Simulation summary

crystal	symmetry	system	theory	principal component of the electric field gradient at the iodine nucleus [10²¹ V/m²]	η_Q(I)	¹²⁷I NQCC [MHz]	highest pure quadrupole resonance frequency of iodine-127 [MHz]
(SeS7)2(I2)	P-1	element: I	r2SCAN+D4	119.14	0.04	1982.0	594.4